Calculated properties

BaSrZr2O6 [P4/mmm] by LDA → calculated band gap 3.10 eV
Ga4Sb2AsP [P-42m] by GGA-PBE → highest zone-centre vibration of the computed cell 299.1 cm⁻¹, energy of mixing from Ga4As3P and Ga4Sb3P in the P-43m structure 18.11 meV/atom
ZrAgZnC2 [I-4m2], (100) surface, 8.1 Å thin film by r²SCAN+D3(BJ)-ATM → density of states within about 0.2 eV of the Fermi level 0.278 states/eV per atom
CoCu3Al2 [R-3m] by PET-OMat-S (machine-learned potential) → volume 14.9 Å³ per atom
Co2CuAl, film, in (001) orientation,, ~8 Å thick, indexed on the ordered crystal's axes, outermost Al replaced by Zn by GGA-PBEsol → work function 4.88 eV
m-HfO2, copper at the hafnium position (Cu_Hf), site fraction 1/8 by LDA → net spin moment of the cell 0.999 μB, largest spin moment on one atom 0.344 μB
CaPbMo2O8 [I-4], neutral molybdenum vacancy (V_Mo) (site 2 of 2), simulation box of 24 atoms by r²SCAN → mean outward shift of the defect site's first shell of neighbours 0.484 Å, largest shift of a host atom 0.711 Å
CuAl3 [P4/mmm], neutral aluminum vacancy (V_Al) (next to 8 Al and 4 Cu), simulation box of 32 atoms by GGA-PBE (remark: doubtful) → density of states within about 0.4 eV of the Fermi level 0.373 states/eV per atom